Simulation summary

LDA gives Mg₂MnSe₃ (Imm2) (remark: not the ground state) a total magnetic moment per atom of 0.83 Bohr magnetons per atom.
GW (G0W0@PBE) predicts that ordered In₀.₇₅Al₀.₂₅P₀.₅Sb₀.₂₅As₀.₂₅ (Cm) has a computed energy band gap of 0.61 eV.
SCAN gives ScAgSn (112̄0) (P6̄m2) (d_slab = 9.3 Å) an E_vac − EF of 4.38 eV.
PBEsol gives the Zn(Cd) defect (site 1 of 8) in ordered CdS₀.₇₅Se₀.₂₅ (R3m) (site fraction 1/24) a ΔE_sub of -0.21 eV.
evGW0@r2SCAN predicts that pyrite-type GeN₂ has a computed largest energy gap near the Fermi level of 3.978 eV and a computed energy of the lowest unoccupied state relative to the highest occupied state of 3.978 eV.
HSE06 gives BaPbHfZrO₆ (Cm) a volume per atom of 14.5 A^3/atom.
LDA predicts that Y₂SnC (112̄0) (R3̄m) (d_slab = 5.4 Å) has a N(E) within ~0.2 eV of EF of 0.600 states/eV per atom.
HSE06 gives ordered GaP₀.₆Sb₀.₄ (100) (Imm2) (d_slab = 8.1 Å) an ionization energy of 5.41 eV.
vdW-DF3-opt1 gives the Te(B) defect in YB₆ (Pm3̄m) (site fraction 1/24) a N(E) within ~0.4 eV of EF of 0.159 states/eV per atom.
Measurements on Lu2O3 (cubic, Ia-3) find a band gap of 5.8 eV. HSE06 gives Lu₂O₃ (R3̄c) a computed minimum direct band gap of 5.862 eV.
MVS predicts that MnFe3Pt (Fmm2) (remark: doubtful: the cells may differ in a second way, such as a distortion that only some of them made, so their differences needn't come from the stated change) has a total magnetic moment per atom of 2.49 Bohr magnetons per atom.
LDA gives La₅Y₃S₈ (R3̄m) a computed largest energy gap near the Fermi level of 1.167 eV and a computed energy of the lowest unoccupied state relative to the highest occupied state of 0.000 eV.
GAM predicts that Sc₂ZrAlC (P4/mmm) has a c33 of 288.4 GPa, a c44 of 93.18 GPa, a Poisson's ratio (Voigt–Reuss–Hill average) of 0.177, a polycrystalline longitudinal sound velocity of 7.883 km/s, a transverse sound velocity vt of the polycrystalline aggregate of 4.938 km/s and an elastic-constant Debye temperature TD of 618.4 K.
r2SCAN gives a neutral Al-on-In antisite (site 7 of 7) in In7AlP6As2 (R3m) (48-atom cell) a computed largest energy gap near the Fermi level of 0.818 eV and a computed energy of the lowest unoccupied state relative to the highest occupied state of 0.818 eV.
r2SCAN gives Ba₃Ge₄ (010) (Immm) (d_slab = 5.0 Å) an E_vac − EF of 2.47 eV.
r2SCAN+D3(BJ) gives Zr₂SOH₂Br₂ (Pm) a density of 4.755 g/cm³, a mean NN distance of 2.251 angstrom, a mean interatomic distance between sulfur and its 6 nearest neighbouring atoms of 2.621 angstrom and a mean interatomic distance between oxygen and its 6 nearest neighbouring atoms of 2.237 angstrom.